{"formula": "monoclinic chromium sulfide (Cr5S8)", "sg": "No. 12", "xc": "GGA-PBEsol", "remark": "not the ground state", "electronic DOS in a window of about ±0.4 eV centered on the Fermi energy [states/eV per atom]": 0.469, "spin polarization ratio near the Fermi energy [%]": 40.23, "maximum spin magnetic moment on a single atom [Bohr magnetons]": 2.476}
{"formula": "orthorhombic nickel tin antimonide (Ni8Sn2Sb)", "sg": "No. 71", "xc": "rev-vdW-DF2", "electronic DOS in a window of about ±0.4 eV centered on the Fermi energy [states/eV per atom]": 0.778}
{"formula": "cubic palladium selenide (PdSe2)", "sg": "No. 205", "case": "manganese incorporated on the palladium sublattice (Mn_Pd), 1 of 8 replaced", "xc": "MVS", "electronic DOS in a window of about ±0.4 eV centered on the Fermi energy [states/eV per atom]": 0.597}
{"formula": "tetragonal titanium platinum antimonide (Ti10PtSb5)", "sg": "No. 97", "case": "neutral titanium antisite on the antimony site (Ti_Sb) (next to 10 Ti), 32-atom supercell", "xc": "HSEsol", "electronic DOS in a window of about ±0.4 eV centered on the Fermi energy [states/eV per atom]": 0.587}
{"formula": "tetragonal Sc-Ru-Cu-Au compound Sc6Ru4CuAu", "sg": "No. 139", "xc": "LDA", "electronic DOS in a window of about ±0.4 eV centered on the Fermi energy [states/eV per atom]": 0.512}
{"formula": "monoclinic strontium gold nitride (Sr6AuN)", "sg": "No. 12", "case": "neutral strontium vacancy defect (Vac_Sr) (9-fold site), 32-atom supercell", "xc": "r²SCAN", "electronic DOS in a window of about ±0.4 eV centered on the Fermi energy [states/eV per atom]": 0.737}
{"formula": "La2Pd4AgGa3", "sg": "P-4m2", "xc": "r²SCAN", "remark": "doubtful: the k-mesh, or the interpolation on it, may be too coarse", "electronic DOS in a window of about ±0.4 eV centered on the Fermi energy [states/eV per atom]": 0.534}
{"formula": "cubic Zr-Ti-Mo-Ir compound ZrTiMoIr", "sg": "No. 216", "case": "manganese incorporated on the titanium sublattice (Mn_Ti), 1 of 8 replaced", "xc": "r2SCAN+rVV10", "electronic DOS in a window of about ±0.4 eV centered on the Fermi energy [states/eV per atom]": 0.667, "spin polarization ratio near the Fermi energy [%]": 12.44, "net magnetic moment of the simulation cell (spin only) [Bohr magnetons]": 0.909, "maximum spin magnetic moment on a single atom [Bohr magnetons]": 3.438}
{"formula": "CoNi2AgAl4", "sg": "P4/mmm", "case": "neutral Co vacancy, 32-atom cell", "xc": "HSE", "electronic DOS in a window of about ±0.4 eV centered on the Fermi energy [states/eV per atom]": 0.211, "spin polarization ratio near the Fermi energy [%]": -8.18, "maximum spin magnetic moment on a single atom [Bohr magnetons]": 1.490}
{"formula": "tetragonal La-Ga-Al compound La5GaAl2", "sg": "No. 140", "case": "neutral gallium vacancy defect (Vac_Ga), 32-atom supercell", "xc": "HSE", "electronic DOS in a window of about ±0.4 eV centered on the Fermi energy [states/eV per atom]": 0.774}
{"formula": "trigonal Pt3TeSSe4", "sg": "No. 156", "case": "neutral sulfur vacancy defect (Vac_S), 36-atom supercell", "xc": "r2SCAN+D3(BJ)", "electronic DOS in a window of about ±0.4 eV centered on the Fermi energy [states/eV per atom]": 0.244}
{"formula": "hexagonal Pt-Ag compound PtAg3", "sg": "No. 187", "case": "magnesium incorporated on the silver sublattice (Mg_Ag) (next to 12 Ag), 8.33% Mg substitution", "xc": "HISS", "electronic DOS in a window of about ±0.4 eV centered on the Fermi energy [states/eV per atom]": 0.324}